First-principles data

crystal & space group & method & remark & volume [Å³ per atom] \\
\hline
ordered ZnS0.75Te0.25 & Cm, #8 & DFT-r2SCAN & - & 22 \\
laurionite-type BaHOCl & - & DFT-r2SCAN & doubtful: this method may have relaxed the cell to another structure than the given one & 18 \\
MgTaRuIr & F-43m, #216 & DFT-PBEsol & - & 15 \\
ordered AgGa0.5Al0.5Te2 & Fmm2, #42 & PET-OMAD-S (machine-learned potential) & - & 30 \\
Ag12CuAu & Cmmm, #65 & DFT-r2SCAN & - & 17 \\
Sc6GeS5 & C2/m, #12 & PET-OMat-S (machine-learned potential) & - & 18 \\
BiSb3S2Te4 & Pm, #6 & rev-vdW-DF2 & - & 31 \\
Zr3VCo2 & Fmm2, #42 & PET-OMat-S (machine-learned potential) & - & 17 \\